Computed values

Calculations on FeB-type HfSi with PET-MAD-S 1.6 (machine-learned potential) yield an E<sub>form</sub> of -0.86 eV per atom. Measurements on it find a formation enthalpy of -142.26 kJ/mol.

With PBEsol, we obtain for Sr<sub>3</sub>Cu<sub>2</sub>Mg<sub>2</sub>P<sub>4</sub> (P-3m1, No. 164) a VRH shear modulus G of 47.06 GPa, a Hill-averaged Young's modulus of 114.0 GPa, a C<sub>11</sub> of 140.2 GPa, a C<sub>12</sub> of 39.42 GPa and a C<sub>13</sub> of 33.57 GPa.

With r2SCAN, we obtain for ScZrRuCo (P4mm, No. 99) (biaxial ε<sub>∥</sub> = -2.4%, (100) plane) a unit-cell parameter c of 6.157 Å, a mass density of 7.852 g cm⁻³, a mean NN distance of 2.718 Å, a minimum first-shell distance around Co of 2.698 Å, a first-shell Co bond distance (max.) of 3.253 Å and an out-of-plane strain normal to (100) of 1.504 %.

Calculations on Sn<sub>3</sub>STe<sub>5</sub> (P3m1, No. 156) with vdW-DF yield a mean atomic volume of 33.0 Å^3/atom.

With r2SCAN, we obtain for ordered Ga<sub>0.6</sub>Al<sub>0.4</sub>P<sub>0.8</sub>Sb<sub>0.2</sub> (R3m, No. 160) an E<sub>form</sub> of -0.50 eV per atom.

Calculations on Ti<sub>2</sub>GaC (R3m, No. 160) with HSE06 yield a mean atomic volume of 13.5 Å^3/atom.

With r2SCAN, we obtain for Pt3RhCu2Al6 (I4mm) an a-axis length of 4.335 Å, a unit-cell parameter c of 17.58 Å, a mass density of 9.824 g cm⁻³, a mean NN distance of 2.591 Å, a minimum first-shell distance around Rh of 2.601 Å and a first-shell Rh bond distance (max.) of 3.065 Å.

Calculations on ordered Rb<sub>0.5</sub>K<sub>0.5</sub>AuC<sub>2</sub> (I4/mmm, No. 139) with PBEsol+D3(BJ) yield an average high-frequency dielectric constant of 3.982, a long-wavelength index of refraction (isotropic average) of 1.996 and a n<sub>e</sub> − n<sub>o</sub> of 0.876.

With rVV10, we obtain for TiMnTe4 (P-3m1) an E<sub>form</sub> of -0.41 eV per atom.

With SCAN+rVV10, we obtain for ordered InAs<sub>0.8</sub>P<sub>0.2</sub> (Imm2, No. 44) an E<sub>form</sub> of -0.30 eV per atom.

Calculations on Sr4Al6O12Te (I-43m) with MACE-MPA-0 (machine-learned potential) (remark: without LO-TO splitting) yield a highest Γ-point phonon frequency of 908 1/cm.

With r2SCAN, we obtain for ScNbMoGa (Cmm2, No. 35) an a-axis length of 4.727 Å, a cell parameter along the b axis of 4.734 Å, a unit-cell parameter c of 6.288 Å, a mass density of 7.163 g cm⁻³, a mean NN distance of 2.793 Å and an average bond length from Sc to its 14 closest atoms of 3.064 Å.